Within PBEsol+DMFT, BaPd3Ga2 in P6/mmm is found to have a maximum long-time d-shell magnetic moment in the paramagnetic phase of 0.010 Bohr magnetons, a largest equal-time local magnetic moment of any d shell of 0.649 Bohr magnetons and a quasi-particle mass in units of the bare band mass of 1.010.
Within PBEsol+DMFT, Cr3Ge in Pm-3n is found to have a maximum long-time d-shell magnetic moment in the paramagnetic phase of 0.195 Bohr magnetons, a largest equal-time local magnetic moment of any d shell of 1.962 Bohr magnetons and a quasi-particle mass in units of the bare band mass of 1.288.
VCdCu₂S₂Se₂ in Fmm2 was studied in PBEsol+DMFT, where its maximum long-time d-shell magnetic moment in the paramagnetic phase equals 1.266 Bohr magnetons, its largest equal-time local magnetic moment of any d shell equals 2.091 Bohr magnetons and its quasi-particle mass in units of the bare band mass equals 2.260.
Within PBEsol+DMFT, NbS₂ (niobium sulfide) in R3̄m (pressure: 1 GPa) is found to have a maximum long-time d-shell magnetic moment in the paramagnetic phase of 0.145 Bohr magnetons, a largest equal-time local magnetic moment of any d shell of 1.675 Bohr magnetons and a quasi-particle mass in units of the bare band mass of 1.115.